Simulation summary

compound	case	theory	remark	C 1s core ionization energy (relative to the vacuum level of the surface with no adsorbate, calibrated using one experimental peak) [eV]
α-cristobalite SiO2(101) with 4.9 single silanols per nm²	C atom (in C4H8O; bonded to 2 H and 2 C; one of 2 alike) of reacted butanal (turned into C4H9O2 (with OH from the slab, on Si)), coverage 0.61 per nm²	r2SCAN ΔSCF on r2SCAN+rVV10 geometries	its lab check passed, but had no case like this; other products may be lower	290.14